Simulation summary

transition-state theory on r²SCAN+rVV10 predicts that the reaction Si-H + H2S → Si-SH + H2 of one molecule with one Si-H bond in non-crystalline SiC hydrogenated to 42 at.% H (cell formula Si40C44H60) (local environment of one 1.49 Å bond selected for low product-state energy: target Si linked to 1 H and 3 C, outgoing H to 1 Si) (remark: not checked against measurements; the glass is a bond-switching model; no tunnelling or back reaction) has a decadic logarithm of the kinetic prefactor in s⁻¹ with the zero-point vibrational term at 900 °C of 13.3.